Calculated properties

MgHfRhCu (space group F$\bar{4}$3m); r²SCAN; V/N: 16 A^3/atom